Simulation summary

formula	symmetry	system	theory	lowest zone-center optical phonon frequency (negative if imaginary) [cm⁻¹]
Hg3ZnSe4	R3m	+2% biaxial strain in the (11-20) plane	MACE-MPA-0 (machine-learned potential)	20.94